DFT results

formula; space group; case; method; remark; result
aluminum monophosphide; F-43m, no. 216; C_Al at the ISF on the (111) plane, net charge +1, measured from its energy in the bulk on whichever side of the polar fault is lower in energy; HSE06 on r²SCAN geometries (VASP); "not checked against measurements; uncertain by about 0.005 eV from the potential step across the fault"; "E_site at d = 0.4 Å from the fault center (cation-face side, hexagonal layer) 0.041 eV; segregation energy E_seg (negative if favourable) in locally hexagonal stacking, 2.8 Å from the fault centre on the anion-face side 0.118 eV; E_seg (cubic stacking, 3.6 Å from the fault midplane toward the cation face) -0.025 eV"
elemental silicon; Fd-3m, no. 227; substitutional Sn on the Si site at the (111) extrinsic stacking fault, charge state 0, relative to its bulk site; PBEsol on rescaled r²SCAN geometries (VASP); not checked against measurements; "E_site at d = 1.2 Å from the fault center (cubic layer) -0.009 eV; site energy at 2.0 Å from the fault center (hexagonal stacking) -0.046 eV; site energy at 4.3 Å from the fault center (hexagonal stacking) -0.048 eV"